DFT results

Sb on Ni's site in amorphous Ni50Ta50, mean over sites | r²SCAN (remark: this method missed its lab check; a learned potential made the glass; some hops end in hardly any well; only 2 sites gave a value; sites were chosen for an easy hop of the host's atom) | difference in vacancy-mediated diffusion activation energy from Ni self-diffusion, taken as barrier difference less vacancy binding energy: -0.56 eV
antimony in place of an nickel atom in amorphous Ni₅₀Zr₅₀, site average | PBEsol on r²SCAN geometries (remark: the same calculation in r2SCAN missed its lab check; a learned potential made the glass; only 1 site gave a value; sites were chosen for an easy hop of the host's atom) | difference in vacancy-mediated diffusion activation energy from Ni self-diffusion, taken as barrier difference less vacancy binding energy: 0.20 eV
tin in place of an nickel atom in amorphous Ni₅₅W₄₅, site average | RPBE on r²SCAN geometries (remark: the same calculation in r2SCAN missed its lab check; a learned potential made the glass; some hops end in hardly any well; only 1 site gave a value; sites were chosen for an easy hop of the host's atom) | difference in vacancy-mediated diffusion activation energy from Ni self-diffusion, taken as barrier difference less vacancy binding energy: -0.17 eV